Calculated properties

- Rh growth on Rh(111) by thermal ALD with sequential exposures to Rh(hexafluoroacetylacetonate)(CO)₂ and HCOOH, doses: 10 Pa for 2 s then 100 Pa for 10 s, with 5 s purges, hfac: hexafluoroacetylacetonate: a mean-field microkinetic model on rev-vdW-DF2 (worse than guessing on published processes) (remark: this model missed its lab check; the model has no sink for the precursor's carbon, so any that stays limits growth; no growth of Rh, with solid C favoured; that may be false, as this functional puts deposition too far uphill; not yet steady; may be a numerical spike) net GPC (Rh, 300 °C) 0.053 atoms/nm²